Computed values

At the HSE06 level, Cs₅AuO₂S (P4/mmm) shows a D_calc of 4.604 g/cc, a mean NN distance of 2.724 Å, an a-axis length of 5.868 Å, a lattice constant c of 9.697 Å and a mean S-site bond distance (CN = 12) of 3.929 Å. According to r²SCAN, Nb₅Cr₃ (P4/mmm) has a D_calc of 8.315 g/cc, a mean NN distance of 2.661 Å, an a-axis length of 3.114 Å, a lattice constant c of 12.78 Å and a mean first-shell distance ⟨R⟩ for the Nb site of 2.897 Å. According to r²SCAN, Ta7Ni6 (R-3m) has a D_calc of 14.47 g/cc, a mean NN distance of 2.558 Å, an a-axis length of 4.900 Å, a lattice constant c of 26.81 Å and a mean Ni-site bond distance (CN = 12) of 2.670 Å. At the r²SCAN level, SrCaTiO₄ (Cmcm) shows a D_calc of 4.347 g/cc, a mean NN distance of 2.070 Å, an a-axis length of 5.457 Å, a cell parameter along the b axis of 12.29 Å, a lattice constant c of 5.459 Å and a mean Ti-site bond distance (CN = 6) of 1.949 Å. According to r²SCAN, CrBiS2 (C2/m) has a D_calc of 6.164 g/cc, a mean NN distance of 2.502 Å, an a-axis length of 6.095 Å, a cell parameter along the b axis of 3.518 Å, a lattice constant c of 8.419 Å and an interaxial angle β in the conventional cell of 104.0 deg. According to r²SCAN, TaPt₂ (Fd3̄m) has a D_calc of 19.25 g/cc, a mean NN distance of 2.741 Å, an a-axis length of 7.331 Å and a mean Pt-site bond distance (CN = 6) of 2.592 Å. At the r2SCAN+D3(BJ) level, AgSb₂S₄ (R3̄m) shows a D_calc of 5.189 g/cc, a mean NN distance of 2.658 Å, an a-axis length of 3.830 Å, a lattice constant c of 36.25 Å and a mean first-shell distance ⟨R⟩ for the S site of 2.698 Å. At the r²SCAN level, Sr3PbHf2O9 (P-3m1) shows a D_calc of 7.547 g/cc, a mean NN distance of 2.227 Å, an a-axis length of 5.860 Å, a lattice constant c of 7.183 Å and a mean Hf-site bond distance (CN = 6) of 2.048 Å. At the r²SCAN level, Ru₅Ni₂Si₂Ge₂ (P3m1) shows a D_calc of 9.223 g/cc, a mean NN distance of 2.455 Å, an a-axis length of 4.084 Å, a lattice constant c of 10.27 Å and a mean first-shell distance ⟨R⟩ for the Ru site of 2.636 Å. According to r²SCAN, In₂HfC (P6₃/mmc) has a D_calc of 9.443 g/cc, a mean NN distance of 2.566 Å, an a-axis length of 3.279 Å, a lattice constant c of 15.87 Å and a mean Hf-site bond distance (CN = 12) of 3.231 Å. At the r²SCAN level, Nb6Mo5Ti (Immm) shows a D_calc of 8.942 g/cc, a mean NN distance of 2.777 Å, an a-axis length of 4.556 Å, a cell parameter along the b axis of 6.464 Å, a lattice constant c of 13.69 Å and a mean Ti-site bond distance (CN = 14) of 2.987 Å. According to PBEsol, CrOs₃Al₂ (Cmmm) has a D_calc of 14.19 g/cc, a mean NN distance of 2.559 Å, an a-axis length of 4.230 Å, a cell parameter along the b axis of 12.66 Å, a lattice constant c of 2.957 Å and a mean first-shell distance ⟨R⟩ for the Os site of 2.715 Å.